Within AFQMC on cohesion (with the RPA's size correction), Al2ZrO5 in No. 2 is found to have an AFQMC cohesive energy of 6.81 eV/atom and a ratio of the correlation contribution to the total cohesive energy of 29 %.